Computed values

Crystal, Space group, System, Functional, Remark, Result
AlN (aluminium nitride), -, "Ca incorporated on the Al sublattice neighboring H in an interstitial position, net spin 0 μB at charge 0 and 1 μB at charge -1, in a metastable form at charge -1", DFT (r2SCAN), one charge is never the lowest (negative U); one vibration describes it poorly; such values missed their lab check, "HR factor, q = 0, starting at the q = -1 geometry 23; effective vibrational quantum ħΩ at charge 0 along the generalized coordinate Q between charge states 0 and -1 157 meV; effective vibrational quantum ħΩ at charge -1 along the generalized coordinate Q between charge states 0 and -1 70 meV; PL FWHM (0 K, hole capture, initial charge -1) 0.92 eV"
transition state of the gas-phase protolysis MnCp2 + HCOOH → Mn(HCOO)Cp + CpH, -, sextet path, ωB97X-D3(BJ), -, r(Mn–C) for the bond being broken 2.41 Å; Mayer bond order of the breaking Mn–C bond 0.73; r(H–O) for the bond being broken 1.26 Å; Mayer bond order of the breaking H–O bond 0.43; forming Mn–O bond length 2.05 Å; Mayer bond order between the bond-forming Mn and O atoms 0.38
InGaZnO4, P2/m, "Rh on Ga's site, Ga and Zn ordered in rows, charge 0, spin 1, about Cs symmetry, nucleus: O with 1 Ga at 1.87 Å, 2 Zn at 1.97 to 2.25 Å and 1 Rh at 2.05 Å, 2.05 Å from the atom with the most spin, mean of 2 alike", hybrid DFT (HSE06), -, PAW-sphere p spin population of the atom 0.104 electrons
ordered Hf0.5Zr0.5O2, #7, "La incorporated on the Hf sublattice neighboring La incorporated on the Zr sublattice, polar orthorhombic phase, Hf and Zr in alternate (001) planes, charge -1, spin 1/2, about C1 symmetry, nucleus: La with 8 O at 2.22 to 3.00 Å, part of the defect, 6.36 Å from the atom with the most spin", DD-PBE0 on HSE06 geometries, this charge is never the stable one; the defect's images may have set the spin's place, spin density integrated over the atom's Voronoi cell 0.000 electrons